Simulation summary

Crystal	Functional	Closest Al(ads)–Ir(surf) contact [Å]	Minimum Al-Al bond length between adsorbate and surface [Å]
atomic Al adsorbed on Al/Ir-terminated IrAl(110)	rev-vdW-DF2	2.41	2.87